Calculated properties

interstitial H near the interface of nitrided SiO2 on 4H-SiC(11-20), 2.3 Å into the amorphous SiO2 from interface 1, bonded to 1 N at charge +1, bonded to 1 Si at charge -1 by HSE06 (remark: one site in one model; its depth differs with its charge) -> total spin magnetization in charge state -1 0.00 Bohr magnetons, minimum bond length at the H atom (H–Si bond), charge state -1 1.536 Å, intrinsic atomic orbital (IAO) partial charge of H in charge state -1 -0.31 e
a Ge vacancy near the interface of SiO2 on Si0.75Ge0.25(001) strained to Si, 6.1 Å into the Si0.75Ge0.25 from interface 2, at a site bonded to 1 Ge + 3 Si by HSE06 (remark: one site in one model) -> total spin magnetization in charge state -1 1 Bohr magnetons, shortest distance between neighboring atoms across the vacancy, Si-Ge, charge state -1 3.08 Å, peak single-atom spin from Hirshfeld population analysis, on Si, in the -1 charge state 0.28 Bohr magnetons